DFT results

Task: estimate the DD-PBE0 result for N_O in amorphous In-Ga-Zn-O (In:Ga:Zn = 4:2:3) (averaged over sites, Fermi level at EC, chemical potentials from ½N2 and ½O2) (remark: a learned potential made the glass; not checked against measurements, and a related check on crystals missed; a single hole may be bound too weakly).
Answer: E^f (q = 0) 4.71 eV

Q: What does r2SCAN+rVV10 give for tetrakis(dimethylamido)hafnium adsorbed on clean (0001) facet of Ru (1.01 nm² supercell) (remark: crowded by its periodic images)?
A: The shortest distance from the molecule's Hf to the surface's Ru is 2.85 Å, the shortest distance from the molecule's N to the surface's Ru is 2.22 Å, the maximum Hf-N bond elongation upon adsorption is 5 % and the sum of the Bader net atomic charges over the adsorbed molecule is 0.01 e.

Q: What does ωB97X-D3(BJ) give for gaseous AlCl3(PMe3)⁺ (doublet, cation of: trichloro(trimethylphosphine)aluminium)?
A: The ZPE is 3.244 eV.

Q: What does PBE0-D3(BJ) give for gaseous Mn(CO)4 (remark: a ground state's spin is unsure)?
A: The energy of the quartet relative to the doublet is 27.7 kJ/mol.